Simulation summary

crystal & space group & system & functional & remark & work function [eV] \\
\hline
Nb$_5$V(110) slab & C2/m & 9.2 Å film & LDA & - & 3.4 \\
Ca3Zn2Ge4 & C2/m & (010) surface, 8.4 Å film & optB88-vdW & - & 3.6 \\
PdCu2Sn2 & P-6m2 & (11-20) surface, 8.8 Å film & optB88-vdW & - & 4.5 \\
CoIn$_5$(100) slab & I4/mcm & 10.4 Å film & HSE & - & 4.0 \\
CaAu$_2$AgAl$_2$(11$\bar{2}$0) slab & P$\bar{3}$m1 & 6.6 Å film & r2SCAN+SOC & - & 4.2 \\
Y$_4$CuIn(010) slab & P2$_1$/m & 7.0 Å film & r2SCAN+SOC & - & 2.6 \\
Nb$_4$Mo(110) slab & I4/m & 20.6 Å film & GGA-PBEsol & - & 3.8 \\
Sc6IrAg5 & Cmmm & (010) surface, 14.3 Å film & r²SCAN & - & 3.7 \\
Y$_3$ZnGa$_3$Ge$_2$(10$\bar{1}$0) slab & P$\bar{6}$2m & 6.1 Å film & GGA-PBEsol & - & 3.1 \\
Sc4PdNi3 & R-3m & (10-10) surface, 5.2 Å film & GGA-PBEsol & - & 3.4 \\
HfZrMoZn(110) slab & P4mm & 7.1 Å film & r2SCAN+SOC & - & 4.3 \\
Nb2W3Mo4 & P-3m1 & (11-20) surface, 8.9 Å film & r²SCAN & - & 4.6 \\
CrGa$_2$Sb$_2$(010) slab & Ibam & 11.7 Å film & HSE & doubtful & 4.5 \\
Sc2Ni3Zn & P63/mmc & (10-10) surface, 12.9 Å film & MGGAC & - & 3.6 \\
Hf$_6$C$_5$O(010) slab & C2/m & 4.9 Å film & r²SCAN & - & 3.9 \\
Rh$_2$PtIn(100) slab & I4/mmm & 6.0 Å film & r²SCAN & - & 4.9 \\
CaFeNiSi2 & I-4m2 & (100) surface, 11.6 Å film & GGA-PBEsol & - & 4.1 \\
SrAl & - & (11-20) film, about 9 Å thick, with Ga for the outermost Al & GGA-PBEsol & - & 3.1 \\
Y2Ni3Cu & P63/mmc & (10-10) surface, 4.4 Å film & HSE & - & 3.2 \\
CaSb(10$\bar{1}$0) slab & P6$_3$/mmc & 16.4 Å film & PBEsol+D3(BJ) & doubtful & 3.0 \\
CoPd & P-3m1 & (10-10) surface, 6.8 Å film & r²SCAN & - & 4.8 \\
Sc$_8$C$_2$O(110) slab & C2/m & 5.6 Å film & HSE & - & 3.0 \\
MnAlSi(001) slab & P4/nmm & 11.4 Å film & r²SCAN & - & 4.8 \\
Cu$_3$Si & - & (0001)-oriented slab, about 8 Å thick, with Pd for the outermost Cu & r²SCAN & doubtful & 4.9 \\